Simulation summary

wurtzite aluminum antimonide, (0001) in-plane biaxial strain of -0.75% / r²SCAN / energy relative to the unstrained cell: 1.333 meV/atom / mean in-plane stress, positive in tension: -0.987 GPa
NaLi2BiBr6 (space group R-3), under biaxial strain of +2.25% in the (0001) plane, other dimensions fixed / PET-MAD-S 1.6+D3(BJ) (machine-learned potential) / energy relative to the unstrained cell: 4.193 meV/atom / mean in-plane stress, positive in tension: 1.010 GPa
2H-silicon carbide (space group P6_3mc), uniaxial strain ∥ [1-100]: -1.6% / GFN1-xTB (tight binding) / energy relative to the unstrained cell: 3.229 meV/atom / uniaxial stress, positive in tension: -5.705 GPa
In2AlP2As (space group P3m1), under biaxial strain of -4.5% in the (0001) plane, other dimensions fixed / TM / energy relative to the unstrained cell: 58.51 meV/atom / mean in-plane stress, positive in tension: -9.328 GPa
CsCl-type cobalt monosilicide (space group Pm-3m), under biaxial strain of -2.25% in the (001) plane, other dimensions fixed / PET-OMat-S (machine-learned potential) / energy relative to the unstrained cell: 14.40 meV/atom / mean in-plane stress, positive in tension: -9.968 GPa
4H-Ge (space group P63/mmc), -2.4% uniaxial strain along [11-20] / r²SCAN / energy relative to the unstrained cell: 6.085 meV/atom / uniaxial stress, positive in tension: -3.626 GPa
β-hafnium molybdate, ε = +3% along [100], all other strain components zero / PET-OMat-S (machine-learned potential) / energy relative to the unstrained cell: 6.018 meV/atom / uniaxial stress, positive in tension: 4.687 GPa
rhombohedral BaTiO3 (space group R3m), -1.6% biaxial strain in the (11-20) plane / r²SCAN / energy relative to the unstrained cell: 5.818 meV/atom / mean in-plane stress, positive in tension: -4.629 GPa
Al4GaN5 (space group Immm), (001) in-plane biaxial strain of -3.6% / r²SCAN+D4 / energy relative to the unstrained cell: 51.30 meV/atom / mean in-plane stress, positive in tension: -28.86 GPa
Y6C3Se2S (space group C2/m), (001) in-plane biaxial strain of +1.5% / r²SCAN / energy relative to the unstrained cell: 6.274 meV/atom / mean in-plane stress, positive in tension: 3.316 GPa
stannite Cu2HgSiTe4 (space group I-42m), -0.8% uniaxial strain along [100] / PBEsol / energy relative to the unstrained cell: 0.223 meV/atom / uniaxial stress, positive in tension: -0.324 GPa
SiGe (space group Amm2), applied [100]–[001] shear of +3% / Tersoff (force field) / energy relative to the unstrained cell: 4.119 meV/atom / shear stress: 2.058 GPa
InBiO2 (space group P6_3/mmc), (11-20) in-plane biaxial strain of -3.6% / optB88-vdW (remark: doubtful) / energy relative to the unstrained cell: 30.58 meV/atom
Hf2ZrSSe5 (space group Cm), under biaxial strain of +2% in the (001) plane, other dimensions fixed / r²SCAN+D3(BJ) / energy relative to the unstrained cell: 9.002 meV/atom / mean in-plane stress, positive in tension: 2.781 GPa
In2AlN3 (space group I-4m2), (001) in-plane biaxial strain of +0.75% / r²SCAN-L / energy relative to the unstrained cell: 0.929 meV/atom / mean in-plane stress, positive in tension: 1.342 GPa
RbK2ReO4 (space group I-4), (001) in-plane biaxial strain of +1.6% / PBEsol / energy relative to the unstrained cell: 2.022 meV/atom / mean in-plane stress, positive in tension: 1.048 GPa
Zn3Se2Te (space group Imm2), (001) in-plane biaxial strain of +1.5% / PBEsol / energy relative to the unstrained cell: 2.422 meV/atom / mean in-plane stress, positive in tension: 1.057 GPa
CdInGaSe2Te2 (space group C2), +2.4% uniaxial strain along [001], other dimensions held / MACE-MPA-0 (machine-learned potential) / energy relative to the unstrained cell: 2.208 meV/atom / uniaxial stress, positive in tension: 0.889 GPa
CdZn4SeTe4 (space group R3m), +2.4% biaxial strain in the (10-10) plane / PET-MAD-S 1.6 (machine-learned potential) / energy relative to the unstrained cell: 8.578 meV/atom / mean in-plane stress, positive in tension: 1.963 GPa
BeZn4SeTe4 (space group Imm2), (001) in-plane biaxial strain of -0.75% / PET-OMAD-S+D3(BJ) (machine-learned potential) / energy relative to the unstrained cell: 0.670 meV/atom / mean in-plane stress, positive in tension: -0.571 GPa
In2Al2NP3 (space group Pmm2), uniaxial strain ∥ [010]: +1.5% / PBEsol / energy relative to the unstrained cell: 1.654 meV/atom / uniaxial stress, positive in tension: 1.818 GPa
SrZnC2O6 (space group R-3), +1.5% biaxial strain in the (10-10) plane / BEEF-vdW / energy relative to the unstrained cell: 1.542 meV/atom / mean in-plane stress, positive in tension: 1.567 GPa
SrCaY2Au4Zn4 (space group C2/m), (001) in-plane biaxial strain of +1.2% / PBEsol / energy relative to the unstrained cell: 1.786 meV/atom / mean in-plane stress, positive in tension: 1.160 GPa
InAlSb2 (space group P3m1), -0.75% biaxial strain in the (0001) plane / r²SCAN / energy relative to the unstrained cell: 1.246 meV/atom / mean in-plane stress, positive in tension: -0.844 GPa